Simulation summary

formula	space group	functional	volume per atom [Å³/atom]
Ti2MoAlC2	P63mc	PET-OMat-S (machine-learned potential)	12